DFT results

Q: What does r2SCAN with HSE06 band edges give for Al on Sn's site in BaSnSi3O9 (P-6c2) (remark: further charges may be stable)?
A: The acceptor level (0/-1) above E_v is 1.88 eV and the acceptor level (0/-1) below E_c is 3.92 eV.

Q: What does HSE06 give for the Li(Hg) defect in Cd2HgMgSe4 (I-42m) (remark: further charges may be stable)?
A: The transition level (+1/-1) above E_v is 0.25 eV and the transition level (+1/-1) below E_c is 1.36 eV.

Q: What does HSE06 give for the Li(Ca) defect in Bi2CaMg2 (P-3m1)?
A: The acceptor level (0/-1) above E_v is 0.01 eV and the acceptor level (0/-1) below E_c is 1.10 eV.

Q: What does HSE06 give for the V(Se) defect in Cd4Se3Te (R3m) (3a (0, 0, 0.56)) (remark: further charges may be stable)?
A: The transition level (+2/0) above E_v is 0.72 eV and the transition level (+2/0) below E_c is 0.20 eV.

Task: estimate the r2SCAN+rVV10 with HSE06 band edges result for the Mg(In) defect in wurtzite AsIn.
Answer: acceptor level (0/-1) above E_v 0.04 eV and acceptor level (0/-1) below E_c 0.43 eV

Q: What does r2SCAN with HSE06 band edges give for the V(S) defect in O5S2Sm2Ti2 (I4/mmm) (remark: further charges may be stable; 4f levels left out)?
A: The double donor level (+2/+1) above E_v is 1.95 eV, the double donor level (+2/+1) below E_c is 0.03 eV and the donor level (+1/0) below E_c is 0.01 eV.

Task: estimate the HSE06 result for the O(i) defect in As2O6Pb (P-31m) (remark: further charges may be stable).
Answer: donor level (+1/0) above E_v 0.36 eV, donor level (+1/0) below E_c 3.50 eV, transition level (0/-2) above E_v 2.35 eV and transition level (0/-2) below E_c 1.51 eV

Q: What does HSE06 give for the Al(Si) defect in La2O7Si2 (C2/m)?
A: The donor level (+1/0) above E_v is 0.45 eV, the donor level (+1/0) below E_c is 5.77 eV, the acceptor level (0/-1) above E_v is 0.94 eV and the acceptor level (0/-1) below E_c is 5.28 eV.